- orthorhombic BrTeY (space group No. 62): HSE06 calculated band gap 2.74 eV
- monoclinic BrH2Sc (space group No. 14): r2SCAN net moment 0.00 μB per atom